{"formula": "a shorted capacitor of tetragonal (P4mm) PbTiO3 (001) between Al(001) electrodes", "case": "17 cation planes thick, ending in TiO2, fcc Al strained to fit the film, abrupt single-domain model, planes counted from the interface that the polarization points away from", "xc": "r²SCAN+rVV10", "remark": "not checked against measurements", "mean cation Bader charge in cation plane 13 [e]": 2.28, "mean cation Bader charge in cation plane 14 [e]": 1.42, "mean cation Bader charge in cation plane 15 [e]": 2.26, "mean cation Bader charge in cation plane 16 [e]": 1.40, "mean cation Bader charge in cation plane 17 [e]": 1.83}